Calculated properties

An O atom (neighbours Ga at 1.83 Å (which has 4 O), Ga at 1.85 Å (4 O), Ga at 2.10 Å (5 O); 3.38 Å from the defect) at an O vacancy holding one H (charge +1; as H on metal; the missing O was bonded to 3 Ga; nearest metals Ga at 1.8 Å, Ga at 1.9 Å, Ga at 2.4 Å, Ga at 3.3 Å and Ga at 3.6 Å) in glassy Ga₂O₃ was studied in LAK on r2SCAN geometries (remark: such values missed their lab check; a learned potential made the glass), where its ¹⁷O QCC (C_Q) equals 4.54 MHz and its quadrupolar asymmetry parameter η_Q equals 0.44.

the aqueous equilibrium [Co(C6H5N3)(H2O)5]²⁺ ⇌ [Co(C6H4N3)(H2O)5]⁺ + H⁺ (ligand, in any protonation state: benzotriazole) was studied in PBE0-D3(BJ)/SMD//B3LYP-D4 with no outer waters and a literature proton hydration energy (remark: the same calculation in ωB97M-V/SMD missed its lab check; the method's mean absolute error on like measurements is 4.1 log units), where its −log₁₀ K_a (T = 25 °C) equals 6.5.

The reaction triazole → C2H2N3* + H* (by N-H scission, opening one of the surface's Si-N bonds; triazole = 1,2,4-triazole) on amorphous Si₃N₄, surface groups: 4.3 NH₂/nm² + 4.3 NH/nm² (1.16 nm² cell) was studied in HSE06-D3(BJ)//r2SCAN+rVV10 (remark: r2SCAN+rVV10 missed its lab check on barriers; a lower path may exist; an unconfirmed saddle; its edge-sharing tetrahedra may be unusually reactive; one patch of a glass that a learned potential made; the slab has a lower form), where its barrier height measured from the adsorbed state equals 0.89 eV and its ΔE_TS (vs. separated reactants) equals -0.23 eV.

Within PBEsol ΔSCF on r2SCAN+rVV10 geometries, an N atom (bonded to 2 C and Zr, and to Ga of the surface; N-C 1.47 to 1.48 Å, N-Zr 2.26 Å, N-surface Ga 2.07 Å) of intact adsorbed ZrCp(NMe2)3 on OH-terminated amorphous InGaZnO₄ (6.9 OH nm⁻²) (coverage 0.86 per nm²) (remark: not checked against measurements; one small patch, and a learned potential made the glass; the surface is metastable, as it has a lower form; at best metastable, as a reacted form is lower) is found to have a N 1s core-level shift (CLS) referenced to N with 2 C and one Zr as bonded neighbors in an isolated ZrCp(NMe2)3 molecule of 0.75 eV.